Simulation summary

ScPtIn (P-62m), r2SCAN structure
functional: r2SCAN
Sharvin conductance per unit area through the (0001) plane: 0.615 ×10¹⁵ S/m²
Sharvin conductance per unit area through the (10-10) plane: 0.370 ×10¹⁵ S/m²
Sharvin conductance per unit area through the (11-20) plane: 0.366 ×10¹⁵ S/m²
Sharvin conductance per unit area through the (10-11) plane: 0.611 ×10¹⁵ S/m²

tetragonal Zr2Zn (No. 139), crystal structure from r2SCAN
functional: r2SCAN
remark: the lattice has imaginary phonons at 295 K in one or more functionals
Sharvin conductance per unit area through the (001) plane: 0.491 ×10¹⁵ S/m²
Sharvin conductance per unit area through the (100) plane: 0.697 ×10¹⁵ S/m²
Sharvin conductance per unit area through the (110) plane: 0.665 ×10¹⁵ S/m²
Sharvin conductance per unit area through the (101) plane: 0.686 ×10¹⁵ S/m²
Sharvin conductance per unit area through the (111) plane: 0.661 ×10¹⁵ S/m²

RhSi (Pnma), r2SCAN structure, axes b < a < c
functional: HSE06
Sharvin conductance per unit area through the (111) plane: 0.271 ×10¹⁵ S/m²

rhombohedral Mo3S3Br (No. 148), crystal structure from r2SCAN
functional: r2SCAN
Sharvin conductance per unit area through the (0001) plane: 0.191 ×10¹⁵ S/m²
Sharvin conductance per unit area through the (10-10) plane: 0.203 ×10¹⁵ S/m²
Sharvin conductance per unit area through the (11-20) plane: 0.206 ×10¹⁵ S/m²
Sharvin conductance per unit area through the (10-11) plane: 0.201 ×10¹⁵ S/m²

ZrGe2 (Cmcm), r2SCAN structure, axes c < a < b
functional: LAK
Sharvin conductance per unit area through the (001) plane: 0.374 ×10¹⁵ S/m²
Sharvin conductance per unit area through the (100) plane: 0.348 ×10¹⁵ S/m²
Sharvin conductance per unit area through the (010) plane: 0.173 ×10¹⁵ S/m²
Sharvin conductance per unit area through the (110) plane: 0.341 ×10¹⁵ S/m²
Sharvin conductance per unit area through the (101) plane: 0.344 ×10¹⁵ S/m²
Sharvin conductance per unit area through the (011) plane: 0.367 ×10¹⁵ S/m²

hexagonal PbTa3S6 (No. 193), crystal structure from r2SCAN
functional: r²SCAN with spin–orbit coupling
Sharvin conductance per unit area through the (0001) plane: 0.0484 ×10¹⁵ S/m²
Sharvin conductance per unit area through the (10-10) plane: 0.238 ×10¹⁵ S/m²
Sharvin conductance per unit area through the (11-20) plane: 0.240 ×10¹⁵ S/m²
Sharvin conductance per unit area through the (10-11) plane: 0.226 ×10¹⁵ S/m²

orthorhombic BaAg (No. 62), r2SCAN-optimized geometry with lattice parameters b < c < a
functional: HSE06
Sharvin conductance per unit area through the (001) plane: 0.248 ×10¹⁵ S/m²
Sharvin conductance per unit area through the (100) plane: 0.248 ×10¹⁵ S/m²
Sharvin conductance per unit area through the (010) plane: 0.284 ×10¹⁵ S/m²
Sharvin conductance per unit area through the (110) plane: 0.291 ×10¹⁵ S/m²
Sharvin conductance per unit area through the (101) plane: 0.255 ×10¹⁵ S/m²
Sharvin conductance per unit area through the (011) plane: 0.280 ×10¹⁵ S/m²

orthorhombic Y3Ru (No. 62), after r2SCAN structural relaxation, unit cell with c < a < b
functional: LAK
Sharvin conductance per unit area through the (001) plane: 0.218 ×10¹⁵ S/m²
Sharvin conductance per unit area through the (100) plane: 0.173 ×10¹⁵ S/m²
Sharvin conductance per unit area through the (010) plane: 0.229 ×10¹⁵ S/m²
Sharvin conductance per unit area through the (110) plane: 0.194 ×10¹⁵ S/m²
Sharvin conductance per unit area through the (101) plane: 0.200 ×10¹⁵ S/m²
Sharvin conductance per unit area through the (011) plane: 0.216 ×10¹⁵ S/m²

rhombohedral Zr2Be17 (No. 166), crystal structure from r2SCAN
functional: HSE06
Sharvin conductance per unit area through the (0001) plane: 0.413 ×10¹⁵ S/m²
Sharvin conductance per unit area through the (10-10) plane: 0.405 ×10¹⁵ S/m²
Sharvin conductance per unit area through the (11-20) plane: 0.394 ×10¹⁵ S/m²
Sharvin conductance per unit area through the (10-11) plane: 0.407 ×10¹⁵ S/m²

orthorhombic NaAuGe (No. 44), r2SCAN-optimized geometry with lattice parameters a < b < c
functional: LAK
Sharvin conductance per unit area through the (001) plane: 0.386 ×10¹⁵ S/m²
Sharvin conductance per unit area through the (100) plane: 0.507 ×10¹⁵ S/m²
Sharvin conductance per unit area through the (010) plane: 0.271 ×10¹⁵ S/m²
Sharvin conductance per unit area through the (110) plane: 0.448 ×10¹⁵ S/m²
Sharvin conductance per unit area through the (101) plane: 0.485 ×10¹⁵ S/m²
Sharvin conductance per unit area through the (011) plane: 0.341 ×10¹⁵ S/m²

tetragonal Mg2Ir5SiB2 (No. 127), crystal structure from r2SCAN
functional: HSE06
Sharvin conductance per unit area through the (001) plane: 0.373 ×10¹⁵ S/m²
Sharvin conductance per unit area through the (100) plane: 0.215 ×10¹⁵ S/m²
Sharvin conductance per unit area through the (110) plane: 0.209 ×10¹⁵ S/m²
Sharvin conductance per unit area through the (101) plane: 0.364 ×10¹⁵ S/m²
Sharvin conductance per unit area through the (111) plane: 0.356 ×10¹⁵ S/m²

cubic SrTl (No. 221), crystal structure from r2SCAN
functional: r2SCAN
Sharvin conductance per unit area through the (001) plane: 0.451 ×10¹⁵ S/m²
Sharvin conductance per unit area through the (110) plane: 0.554 ×10¹⁵ S/m²
Sharvin conductance per unit area through the (111) plane: 0.606 ×10¹⁵ S/m²

orthorhombic Sr3Al2Sn2 (No. 71), r2SCAN-optimized geometry with lattice parameters a < b < c
functional: HSE06
Sharvin conductance per unit area through the (111) plane: 0.201 ×10¹⁵ S/m²

L12 LuPt3 (No. 221), crystal structure from r2SCAN
functional: r²SCAN with spin–orbit coupling
Sharvin conductance per unit area through the (001) plane: 0.645 ×10¹⁵ S/m²
Sharvin conductance per unit area through the (110) plane: 0.667 ×10¹⁵ S/m²
Sharvin conductance per unit area through the (111) plane: 0.690 ×10¹⁵ S/m²

orthorhombic NbRhP (No. 62), r2SCAN-relaxed structure, b < a < c
functional: PBEsol
Sharvin conductance per unit area through the (001) plane: 0.432 ×10¹⁵ S/m²
Sharvin conductance per unit area through the (100) plane: 0.452 ×10¹⁵ S/m²
Sharvin conductance per unit area through the (010) plane: 0.523 ×10¹⁵ S/m²
Sharvin conductance per unit area through the (110) plane: 0.501 ×10¹⁵ S/m²
Sharvin conductance per unit area through the (101) plane: 0.440 ×10¹⁵ S/m²
Sharvin conductance per unit area through the (011) plane: 0.504 ×10¹⁵ S/m²

fluorite-type niobium dihydride (No. 225), crystal structure from r2SCAN
functional: PBEsol
Sharvin conductance per unit area through the (001) plane: 0.942 ×10¹⁵ S/m²
Sharvin conductance per unit area through the (110) plane: 0.909 ×10¹⁵ S/m²
Sharvin conductance per unit area through the (111) plane: 0.897 ×10¹⁵ S/m²

Mg2Ir5AlB2 (P4/mbm), r2SCAN structure
functional: r²SCAN with spin–orbit coupling
Sharvin conductance per unit area through the (001) plane: 0.617 ×10¹⁵ S/m²
Sharvin conductance per unit area through the (100) plane: 0.293 ×10¹⁵ S/m²
Sharvin conductance per unit area through the (110) plane: 0.284 ×10¹⁵ S/m²
Sharvin conductance per unit area through the (101) plane: 0.590 ×10¹⁵ S/m²
Sharvin conductance per unit area through the (111) plane: 0.570 ×10¹⁵ S/m²

BaCuSn2 (Cmcm), r2SCAN structure, axes c < a < b
functional: PBEsol
Sharvin conductance per unit area through the (111) plane: 0.421 ×10¹⁵ S/m²

orthorhombic scandium monogermanide (No. 63), after r2SCAN structural relaxation, unit cell with c < a < b
functional: r2SCAN
Sharvin conductance per unit area through the (001) plane: 0.780 ×10¹⁵ S/m²
Sharvin conductance per unit area through the (100) plane: 0.231 ×10¹⁵ S/m²
Sharvin conductance per unit area through the (010) plane: 0.316 ×10¹⁵ S/m²
Sharvin conductance per unit area through the (110) plane: 0.253 ×10¹⁵ S/m²
Sharvin conductance per unit area through the (101) plane: 0.580 ×10¹⁵ S/m²
Sharvin conductance per unit area through the (011) plane: 0.733 ×10¹⁵ S/m²

orthorhombic TaFeP (No. 62), r2SCAN-relaxed structure, b < a < c
functional: LAK
Sharvin conductance per unit area through the (001) plane: 0.190 ×10¹⁵ S/m²
Sharvin conductance per unit area through the (100) plane: 0.168 ×10¹⁵ S/m²
Sharvin conductance per unit area through the (010) plane: 0.233 ×10¹⁵ S/m²
Sharvin conductance per unit area through the (110) plane: 0.214 ×10¹⁵ S/m²
Sharvin conductance per unit area through the (101) plane: 0.185 ×10¹⁵ S/m²
Sharvin conductance per unit area through the (011) plane: 0.227 ×10¹⁵ S/m²

α-BaAl2Ge2, r2SCAN-relaxed structure, b < a < c
functional: PBEsol
Sharvin conductance per unit area through the (111) plane: 0.0757 ×10¹⁵ S/m²

tetragonal YRu2Si2 (No. 139)
functional: PBEsol
remark: not checked against measurements
Sharvin conductance per unit area through the (001) plane: 0.723 ×10¹⁵ S/m²
Sharvin conductance per unit area through the (100) plane: 0.545 ×10¹⁵ S/m²
Sharvin conductance per unit area through the (110) plane: 0.518 ×10¹⁵ S/m²
Sharvin conductance per unit area through the (101) plane: 0.579 ×10¹⁵ S/m²
Sharvin conductance per unit area through the (111) plane: 0.525 ×10¹⁵ S/m²
orientation-averaged ballistic conductance per unit area: 0.602 ×10¹⁵ S/m²

MgCu2 (Fd-3m)
functional: r2SCAN
remark: not checked against measurements
Sharvin conductance per unit area through the (001) plane: 0.919 ×10¹⁵ S/m²
Sharvin conductance per unit area through the (110) plane: 0.959 ×10¹⁵ S/m²
Sharvin conductance per unit area through the (111) plane: 0.901 ×10¹⁵ S/m²
orientation-averaged ballistic conductance per unit area: 0.936 ×10¹⁵ S/m²

hexagonal La3ZrSb5 (No. 193), crystal structure from r2SCAN
functional: r2SCAN
remark: without dispersion, so weakly bound layers or chains may lie too far apart
Sharvin conductance per unit area through the (0001) plane: 0.295 ×10¹⁵ S/m²
Sharvin conductance per unit area through the (10-10) plane: 0.132 ×10¹⁵ S/m²
Sharvin conductance per unit area through the (11-20) plane: 0.134 ×10¹⁵ S/m²
Sharvin conductance per unit area through the (10-11) plane: 0.263 ×10¹⁵ S/m²